First-principles data

| compound | space group | system | theory | remark | result |
|---|---|---|---|---|---|
| rhodium metal | #225 | [111] tensile test at a constant confining pressure of 8 GPa, other stresses relaxed, stress and strain measured from the hydrostatically compressed state | DFT (PBEsol) | past the first instability in r2SCAN | tensile Cauchy stress σ at a strain of 10% 39.1 GPa; tensile Cauchy stress σ at a strain of 12.5% 43.6 GPa; tensile Cauchy stress σ at a strain of 15% 46.7 GPa; tensile Cauchy stress σ at a strain of 17.5% 48.7 GPa; tensile Cauchy stress σ at a strain of 20% 49.8 GPa; tensile Cauchy stress σ at a strain of 22.5% 50.1 GPa |
| Mo | Im-3m | under a constant hydrostatic pressure of 4 GPa, in tension along [100], other stresses relaxed, stress and strain counted from the hydrostatic state | RPBE | - | tensile Cauchy stress σ at a strain of 1% 3.75 GPa; tensile Cauchy stress σ at a strain of 2.5% 9.03 GPa; tensile Cauchy stress σ at a strain of 5% 16.6 GPa; tensile Cauchy stress σ at a strain of 7.5% 22.6 GPa; tensile Cauchy stress σ at a strain of 10% 26.8 GPa; tensile Cauchy stress σ at a strain of 11.2% 28.0 GPa |
| boron nitride | #216 | under uniaxial tension along [100], all other stress components relaxed | DFT (PBEsol) | - | tensile Cauchy stress σ at a strain of 15% 102.2 GPa; tensile Cauchy stress σ at a strain of 17.5% 116.4 GPa; tensile Cauchy stress σ at a strain of 20% 129.4 GPa; tensile Cauchy stress σ at a strain of 22.5% 141.1 GPa; tensile Cauchy stress σ at a strain of 25% 151.5 GPa |
| aluminum oxide | #167 | corundum lattice, loaded perpendicular to (112̄0) at constant lateral cell dimensions | r2SCAN meta-GGA | - | tensile Cauchy stress σ at a strain of 1.2% 5.85 GPa; tensile Cauchy stress σ at a strain of 3% 14.0 GPa; tensile Cauchy stress σ at a strain of 6% 25.8 GPa; tensile Cauchy stress σ at a strain of 9% 34.7 GPa; tensile Cauchy stress σ at a strain of 12% 40.4 GPa |
| C | Fd-3m | in tension along [211], other stresses relaxed | r2SCAN meta-GGA | - | tensile Cauchy stress σ at a strain of 1% 11.6 GPa; tensile Cauchy stress σ at a strain of 2.5% 27.8 GPa; tensile Cauchy stress σ at a strain of 5% 51.4 GPa; tensile Cauchy stress σ at a strain of 7.5% 70.5 GPa; tensile Cauchy stress σ at a strain of 10% 84.7 GPa; tensile Cauchy stress σ at a strain of 12.5% 92.7 GPa |
| ruthenium | #194 | [0001] tensile test at a constant confining pressure of 8 GPa, other stresses relaxed, stress and strain measured from the hydrostatically compressed state | r2SCAN meta-GGA | past the first instability in r2SCAN | tensile Cauchy stress σ at a strain of 10% 48.3 GPa; tensile Cauchy stress σ at a strain of 12.5% 54.8 GPa; tensile Cauchy stress σ at a strain of 15% 58.2 GPa; tensile Cauchy stress σ at a strain of 17.5% 59.0 GPa; tensile Cauchy stress σ at a strain of 20% 58.7 GPa; tensile Cauchy stress σ at a strain of 22.5% 57.9 GPa |
| nickel monoaluminide | #221 | under uniaxial tension along [100], all other stress components relaxed | RPBE | - | tensile Cauchy stress σ at a strain of 1% 0.88 GPa; tensile Cauchy stress σ at a strain of 2.5% 1.97 GPa; tensile Cauchy stress σ at a strain of 5% 3.45 GPa; tensile Cauchy stress σ at a strain of 7.5% 4.72 GPa; tensile Cauchy stress σ at a strain of 10% 5.79 GPa; tensile Cauchy stress σ at a strain of 12.5% 6.75 GPa |
| Si | Fd-3m | in uniaxial strain normal to (110), lateral lattice held | RPBE | - | tensile Cauchy stress σ at a strain of 1.2% 2.04 GPa; tensile Cauchy stress σ at a strain of 3% 4.86 GPa; tensile Cauchy stress σ at a strain of 6% 9.04 GPa; tensile Cauchy stress σ at a strain of 9% 12.5 GPa; tensile Cauchy stress σ at a strain of 12% 15.2 GPa; tensile Cauchy stress σ at a strain of 15% 17.3 GPa |
| STO | #221 | cubic perovskite structure, in tension along [110], other stresses relaxed | r2SCAN meta-GGA | in r2SCAN the structure is unstable, or nearly so, even before it's strained; run without spin, though a magnetic state lies lower at the highest stress | tensile Cauchy stress σ at a strain of 15% 34.8 GPa; tensile Cauchy stress σ at a strain of 17.5% 38.8 GPa; tensile Cauchy stress σ at a strain of 20% 42.4 GPa; tensile Cauchy stress σ at a strain of 22.5% 45.6 GPa; tensile Cauchy stress σ at a strain of 25% 48.4 GPa; tensile Cauchy stress σ at a strain of 27.5% 50.8 GPa |
| tantalum nitride | #225 | under uniaxial tension along [100], all other stress components relaxed | r2SCAN meta-GGA | in r2SCAN the structure is unstable, or nearly so, even before it's strained | tensile Cauchy stress σ at a strain of 12.5% 28.0 GPa; tensile Cauchy stress σ at a strain of 13.8% 27.2 GPa; tensile Cauchy stress σ at a strain of 15% 26.4 GPa |
| silicon nitride | #176 | β-Si₃N₄ structure, uniaxial tensile stress along [101̄1] | r2SCAN meta-GGA | - | tensile Cauchy stress σ at a strain of 15% 48.8 GPa; tensile Cauchy stress σ at a strain of 17.5% 55.2 GPa; tensile Cauchy stress σ at a strain of 20% 60.3 GPa; tensile Cauchy stress σ at a strain of 22.5% 63.9 GPa; tensile Cauchy stress σ at a strain of 24% 64.3 GPa; tensile Cauchy stress σ at a strain of 25% 64.1 GPa |
| aluminum nitride | #186 | ordered alloy with Ga substituting for 1 of 6 Al atoms, wurtzite, charge-neutral Al₅GaN₆ supercell, space group P31m, uniaxial tension along [0001], other stress components relaxed | DFT (PBEsol) | - | tensile Cauchy stress σ at a strain of 1% 3.34 GPa; tensile Cauchy stress σ at a strain of 2.5% 8.43 GPa; tensile Cauchy stress σ at a strain of 5% 16.9 GPa; tensile Cauchy stress σ at a strain of 7.5% 24.9 GPa; tensile Cauchy stress σ at a strain of 10% 31.8 GPa; tensile Cauchy stress σ at a strain of 12.5% 37.0 GPa |
| indium phosphide | #216 | ordered alloy with Ga substituting for 1 of 4 In atoms, neutral In₃GaP₄ supercell, space group P4̄3m, uniaxial tension along [111], all other stress components relaxed | RPBE | - | tensile Cauchy stress σ at a strain of 13.1% 9.19 GPa; tensile Cauchy stress σ at a strain of 13.4% 9.18 GPa; tensile Cauchy stress σ at a strain of 13.8% 8.80 GPa; tensile Cauchy stress σ at a strain of 15% 7.87 GPa |
| LiTaO3 | R3c | LiNbO3-type structure, in tension along [10-11], other stresses relaxed | r2SCAN meta-GGA | - | tensile Cauchy stress σ at a strain of 12.5% 14.2 GPa |
| gallium nitride | #186 | B4 structure, tensile axis ∥ [101̄0], uniaxial stress state | RPBE | - | tensile Cauchy stress σ at a strain of 1% 2.65 GPa; tensile Cauchy stress σ at a strain of 2.5% 6.55 GPa; tensile Cauchy stress σ at a strain of 5% 12.8 GPa; tensile Cauchy stress σ at a strain of 7.5% 18.5 GPa; tensile Cauchy stress σ at a strain of 10% 23.5 GPa; tensile Cauchy stress σ at a strain of 12.5% 27.6 GPa |
| germanium | #227 | [100] tensile test at a constant confining pressure of 8 GPa, other stresses relaxed, stress and strain measured from the hydrostatically compressed state | DFT (PBEsol) | - | tensile Cauchy stress σ at a strain of 1% 1.02 GPa; tensile Cauchy stress σ at a strain of 2.5% 2.65 GPa; tensile Cauchy stress σ at a strain of 5% 5.42 GPa; tensile Cauchy stress σ at a strain of 7.5% 8.21 GPa; tensile Cauchy stress σ at a strain of 10% 10.9 GPa; tensile Cauchy stress σ at a strain of 12.5% 13.4 GPa |